{"compound": "InCuRhMg", "space_group": "No. 216", "method": "DFT (r2SCAN)", "mean Bader charge on magnesium atoms [e]": 1.60, "mean Bader charge on rhodium atoms [e]": -1.39, "mean Bader charge on copper atoms [e]": -0.44, "mean Bader charge on indium atoms [e]": 0.23}